We ran HSE06 on Ti2Rh (space group I4/mmm) and found that its density of states within about 0.2 eV of the Fermi level is 0.320 states/eV per atom and its mean Fermi velocity is 5.456 10⁵ m/s.